[r2SCAN+rVV10] tetragonal La2InGe2 (space group No. 127), (110) face: work function = 3.3 eV
[DFT-r2SCAN] tetragonal Ag2HgSiS4 (space group No. 121), (001) face: surface energy = 0.3 J/m2
[r2SCAN+rVV10] monoclinic TeSe4I (space group No. 12), (001) face: work function = 5.4 eV
[Ziman's formula (on r2SCAN's electron-phonon coupling, with PBEsol's spin-orbit correction)] rock-salt tantalum monocarbide: rise of the phonon-limited resistivity with temperature at 300 K in r2SCAN, with any correction for spin-orbit coupling = 0.386 % per K
[r2SCAN+U] monoclinic Cu2NiO2 (space group No. 15): net moment = 0.0 μB/atom
[DFT-r2SCAN] hexagonal Zr5Sn3N (space group No. 193): resistivity at 300 K of a square wire 8 nm wide in r2SCAN = 62.4 μΩ cm
[DFT-r2SCAN] tetragonal TaAl (space group No. 123): volume = 17 Å³/atom
[DFT-r2SCAN] orthorhombic barium antimonate (space group No. 63): energy of formation = -2.0 eV/atom
[r2SCAN+rVV10] Mo5Cr11 (space group Pm), (100) surface: surface energy = 3.0 J/m2
[r2SCAN+rVV10] orthorhombic HfZr2N4 (space group No. 62): change of the mean refractive index with pressure = 0.97 10⁻³ per GPa, largest stress-optic coefficient = 8.21 per TPa, largest acousto-optic figure of merit for longitudinal sound = 3.86 10⁻¹⁵ s³/kg, largest Brillouin figure n⁷p²/ρv = 670 10⁻⁹ m² s/kg
[DFT-r2SCAN] orthorhombic Pr3In2Sn3 (space group No. 63): shear modulus = 35 GPa, Young's modulus = 88 GPa
[DFT-r2SCAN] BaRh2Zn3 (space group Cmcm): density = 7.71 g/cm³, energy above competing phases = -12 meV/atom, cohesive energy = 3.32 eV/atom, states at Fermi level = 0.36 per eV per atom
[r2SCAN+U] tetragonal Mg30MnVO32 (space group No. 123): free path beyond which half of the heat is carried at 300 K by the Boltzmann equation in r2SCAN+U = 259.3 nm, share of the heat-carrying phonons' scattering that is by four-phonon collisions at 300 K by the Boltzmann equation in r2SCAN+U = 3.6 %, rise in the lattice thermal conductivity in r2SCAN+U at 300 K with one isotope of each element = 4.0 %
[DFT-r2SCAN] hexagonal BABF (space group No. 190): energy of formation = -3.5 eV/atom
[DFT-r2SCAN] RuTa2O7F (space group Cmmm), (100) surface: ionization energy = 6.9 eV
[DFT-HSE06] Sr2MnSbO6 (space group I4/m), temperature: 300: share of the heat-carrying phonons' scattering that is by four-phonon collisions at 300 K by the Boltzmann equation in HSE06 = 12.6 %, free path beyond which half of the heat is carried at 300 K by the Boltzmann equation in HSE06 = 14.2 nm
[DFT-r2SCAN] hexagonal ScCo6Ge6 (space group No. 191) (remark: the magnetic order is undecided): largest atomic moment = 0.40 μB, magnetisation = 0.00 T, size of the spin polarisation at Fermi level = 0.00 %, lead of parallel spins over the best other order = -1 meV per magnetic atom
[r2SCAN+DMFT at 600 K with a fixed double counting, paramagnetic, with an assumed rate for phonons] rhombohedral FeCo5Al4 (space group No. 166), double counting: fixed, bands: r2scan, kelvin: 600: resistivity at 600 K by DMFT = 224 μΩ cm, paramagnet's Seebeck coefficient at 600 K by DMFT = -28 μV/K
[DFT-r2SCAN] tetragonal AgGa5S8 (space group No. 81), (120) face: surface energy = 0.5 J/m2
[DFT-HSE06] Ba3TaP3O (space group Pnma): calculated band gap = 1.8 eV
[Boltzmann equation in r2SCAN+rVV10] hexagonal Gd2Ni2Cl (space group No. 187): share of the lattice thermal conductivity that is tunnelling between modes in r2SCAN with dispersion forces at 300 K = 6.66 %, mean width of the phonons, as a share of their frequency, in r2SCAN with dispersion forces at 300 K = 4.3 %
[Boltzmann transport with scattering in proportion to the density of states (r2SCAN's bands fitted to HSE06's, with spin-orbit coupling)] Sr2Sn (space group Pnma), temperature: 900, bands: hse06, doping: 20: Seebeck coefficient with 10²⁰ electrons per cm³ at 900 K, with scattering in proportion to the density of states = -82 μV/K, Seebeck coefficient with 10²⁰ holes per cm³ at 900 K, with scattering in proportion to the density of states = 140 μV/K
[DFT-PBEsol] rhombohedral ScHf2NbCo8 (space group No. 160): density = 10.53 g/cm³, energy above competing phases = 10 meV/atom, states at Fermi level = 1.30 per eV per atom
[DFT-r2SCAN] rhombohedral Al2Ti5N3 (space group No. 166): resistivity at 300 K of a square wire 8 nm wide in r2SCAN, with any correction for spin-orbit coupling = 51.7 μΩ cm, Drude lifetime of the electrons at 300 K in r2SCAN, with any correction for spin-orbit coupling = 13.5 fs, phonon-limited resistivity at 77 K by Ziman's formula in r2SCAN, with any correction for spin-orbit coupling = 2.29 μΩ cm, plasma energy in r2SCAN, with any correction for spin-orbit coupling = 2.93 eV, rise of the phonon-limited resistivity with temperature at 300 K in r2SCAN, with any correction for spin-orbit coupling = 0.468 % per K, ratio of the highest to the lowest resistivity by direction = 1.96
[DFT-r2SCAN] tetragonal CaMnPF (space group No. 129), (113) face: surface energy = 1.3 J/m2
[DFT-r2SCAN] monoclinic Nb2O2(Se2O5)(SeO3)2 (space group No. 7): density = 4.26 g/cm³, energy above competing phases = -21 meV/atom, cohesive energy = 4.68 eV/atom
[r2SCAN+DMFT at 600 K with a fixed double counting] hexagonal HfFeGe (space group No. 189): resistivity's change with a tenth of the assumed scattering rate = 43 %, paramagnet's electronic thermal conductivity at 600 K by DMFT = 7.0 W/(m K)
[DFT-r2SCAN] Bi2Ir2O7 (space group Fd-3m): width of the hyperbolic range of photon energy = 0.00 eV, chroma C* = 19, redness a* = -1, yellowness b* = -19, least plasma energy over polarisations = 2.72 eV, ratio of the second-greatest to the greatest of the three principal plasma energies = 1
[AMSET without the carriers' screening of phonons (r2SCAN's bands fitted to HSE06's, with spin-orbit coupling)] tetragonal Cd5TeS4 (space group No. 119): mobility of electrons at 600 K by AMSET = 102 cm²/(V s), peak power factor with electrons at 600 K by AMSET = 3.5 μW/(cm K²), Seebeck coefficient with 10¹⁹ electrons per cm³ at 600 K by AMSET = -165 μV/K, peak figure of merit with electrons at 600 K for an assumed lattice = 0.18, mobility of electrons at 600 K by AMSET along the second-best axis = 103 cm²/(V s), rate at which polar phonons scatter electrons in the pure crystal at 600 K = 98.9 per ps
[r2SCAN+rVV10] rhombohedral BaAl2Sb2O7 (space group No. 155): bulk modulus = 64 GPa
[DFT-HSE06] Al4Sb3As (space group P-43m): calculated least direct gap = 1.57 eV
[r2SCAN+rVV10] tetragonal TiSnO4 (space group No. 109): density = 5.70 g/cm³, energy above competing phases = 46 meV/atom, cohesive energy = 5.92 eV/atom